Simulation summary

aminated monoclinic HfO2(001), with 3.8 bridging NH2 and 3.8 bridging OH per nm², then modified (added HCl: 5.7 per nm²), recoil ejection of Cl from the surface, kick along the outward normal to the Cl atom, which has no covalent bonds to the surface and lies 0.08 Å below the highest atom, 1.06 nm² cell at 0 K by HSE06 on r2SCAN geometries (remark: not checked against measurements; it's an ion on the surface but leaves neutral, so this includes moving an electron) -> single-point removal energy of neutral Cl with no geometry optimization 5.28 eV